Computed values

formula  symmetry  method  B0 [GPa]
Nb2RuAl3  No. 194  r2SCAN  179